First-principles data

trigonal Mg3BeSeTe3 [P3m1] by r²SCAN -> lowest zone-center optical phonon frequency (negative if imaginary) 33.51 cm^-1
cubic NiPdScMg [F-43m] by SOGGA -> formation enthalpy -0.52 eV atom⁻¹
rhombohedral Zr2Ta3TiN6 [R32] by PET-OMat-S (machine-learned potential) (remark: without LO-TO splitting) -> highest optical phonon frequency at Γ 655 cm^-1
tetragonal HfZnN2 [I-42d] by HSE06 -> calculated direct gap Eg,dir 3.809 eV
monoclinic YP5 (yttrium pentaphosphide) [P21/m] by SG4 (remark: without LO-TO splitting) -> highest optical phonon frequency at Γ 498 cm^-1
monoclinic AgSb [P21/m] by r²SCAN -> V/N 22.5 Å³/atom
tetragonal CuAg [P4/mmm] by PBEsol -> DOS within ~0.2 eV of EF 0.288 states/eV per atom, mean Fermi velocity ⟨vF⟩ 9.959 10⁵ m/s, G_Hill 43.52 GPa, VRH-averaged elastic modulus E 118.2 GPa, C11 212.9 GPa, C12 87.11 GPa
tetragonal In5PtCa [P4/mmm] by HSE06 (remark: doubtful: it includes the strain energy of another functional's geometry) -> formation enthalpy -0.48 eV atom⁻¹
orthorhombic Zn3CuMgO5 [Imm2] by r²SCAN -> calculated bandgap 0.00 eV
tetragonal AlMn2Si [I4mm] by HSE06 -> V/N 12.6 Å³/atom
Hf3Ni6Zn2Ga [Immm] by r²SCAN -> DOS within ~0.4 eV of EF 0.636 states/eV per atom
MgHfCu4Zn2 [P4/mmm] by HSE06 -> calculated bandgap 0.00 eV
1T-hafnium(IV) sulfide, at 4 GPa by HSE06+D3 -> calculated bandgap 1.39 eV; vs experiment: HfS2 (P-3m1) at ambient pressure: band gap 1.96 eV (indirect)
monoclinic SO2 (sulfurous anhydride) [C2/c] by optPBE-vdW -> calculated bandgap 1.98 eV
rhombohedral NiCo3PdPt [R3m] by r²SCAN+rVV10 -> V/N 12.2 Å³/atom
rhombohedral AlBAs2 [R3m], -3% uniaxial strain along [1-100], other dimensions held by CHGNet 0.3.0 (machine-learned potential) (remark: without LO-TO splitting) -> highest optical phonon frequency at Γ 490 cm^-1
monoclinic La6Te4SO [C2/m], at 8 GPa by PBEsol -> calculated bandgap 0.00 eV
orthorhombic ordered Mn2Ga0.5Al0.5 [Cmmm], -3.6% biaxial strain in the (001) plane, other dimensions held by r²SCAN -> lowest zone-center optical phonon frequency (negative if imaginary) 219.0 cm^-1
rhombohedral GaInSSe [R3m] by rVV10 -> lowest zone-center optical phonon frequency (negative if imaginary) 21.21 cm^-1
orthorhombic PtFrH [Cmcm] by PBEsol -> lowest zone-center optical phonon frequency (negative if imaginary) 19.19 cm^-1
Ca2LiO2Br [R-3m] by PBEsol -> V/N 18.4 Å³/atom
GeFBr [Pmn21] by rVV10 (remark: without LO-TO splitting) -> highest optical phonon frequency at Γ 423 cm^-1
wurtzite zinc monoxide [P63mc], +6.75% shear strain between [0001] and [1-100] by rSCAN -> strain energy 6.566 meV atom⁻¹, shear stress 2.644 GPa
trigonal Ga2Ni2Si [P-3m1] by PBEsol -> DOS within ~0.2 eV of EF 0.243 states/eV per atom, G_Hill 79.15 GPa, VRH-averaged elastic modulus E 203.2 GPa, C11 256.5 GPa, C12 119.5 GPa, C13 88.02 GPa
CsCl-type strontium monoxide by r²SCAN -> crystal density 5.718 g cm⁻³, mean nearest-neighbour (NN) spacing 2.694 Å, lattice parameter a 3.110 Å, closest interatomic contact involving strontium 2.694 Å; vs experiment: SrO (cubic, Fm-3m): density 4.99 g/cm³ (single crystal, 300 K)
Br2ICl [C2/m] by rVV10 (remark: doubtful: it relaxed to a cell whose proportions differ from the given one's by over 8%; without LO-TO splitting) -> highest optical phonon frequency at Γ 239 cm^-1
rhombohedral Pd2BaSb [R-3m] by PBEsol (remark: without LO-TO splitting) -> highest optical phonon frequency at Γ 186 cm^-1
tetragonal TiHfSi2S8 [I-4m2] by TASK -> calculated bandgap 1.29 eV
tetragonal AlTi2TaB [P4/mmm] by HSEsol -> lowest zone-center optical phonon frequency (negative if imaginary) 151.6 cm^-1
tetragonal GaAlY2O4S2 [I4mm] by r²SCAN -> hole effective mass (harmonic mean over directions) 0.813 m0, ω_max(Γ) of the simulation cell 685.0 cm^-1, enthalpy of mixing ΔH_mix from the P4mm end members YAlO2S and YGaO2S 1.376 meV atom⁻¹
orthorhombic Ti3TaC4 [Cmmm] by PBEsol -> B0 286 GPa
tetragonal In2AlMg [I-4m2], +3% biaxial strain in the (001) plane by r²SCAN -> DOS within ~0.2 eV of EF 0.375 states/eV per atom, mean Fermi velocity ⟨vF⟩ 12.87 10⁵ m/s, mean in-plane normal stress in the tension-positive convention 1.121 GPa